Computed values

compound, symmetry, case, theory, "d_min(Pb–Si), q = 0 [Å]", lead displacement from the lattice site in the 0 charge state [Å]
4H-SiC, "P6_3mc, no. 186", "Pb incorporated on the C sublattice, at the 2b Wyckoff position with 4 Si nearest neighbours, average distance 1.88 Å", DD-RSH-CAM, 2.32, 0.01